We ran r²SCAN on the W-N pair (W on Mo's site and interstitial N) in Mo [Im-3m] (108-site supercell, 2.17 Å apart, sharing 4 host neighbours, N beside 5 Mo) and found that its excess relaxation volume of the pair over the two separated defects combined is -0.1 Å3, its largest displacement among the host lattice atoms is 0.36 angstrom, its Bader charge on W is 0.09 e, its shortest tungsten-molybdenum distance is 2.75 angstrom, its off-centre shift of tungsten relative to its lattice site is 0.05 angstrom and its Bader charge on N is -1.53 e.

We ran r²SCAN on the Ag-S complex formed by replacing two Cu atoms with one Ag and one S in Cu [No. 225] (108-site supercell, pair separation 4.38 Å, lattice-site separation 4.37 Å, 2 common host neighbors) and found that its excess relaxation volume of the pair over the two separated defects combined is -0.3 Å3, its largest displacement among the host lattice atoms is 0.07 angstrom, its Bader charge on Ag is -0.17 e, its shortest silver-copper distance is 2.58 angstrom, its off-centre shift of silver relative to its lattice site is 0.00 angstrom and its Bader charge on S is -0.75 e.